Calculated properties

According to r²SCAN, cubic VCs₂Br₆ [Fm3̄m] has an a-axis lattice constant of 10.75 angstrom.
At the HSEsol level, a (010)-oriented surface of orthorhombic PtNa₂S₂ [Immm] (9.9 Å film) (remark: doubtful: it includes the strain energy of another functional's geometry) shows a γ_surf of 0.6 J/m².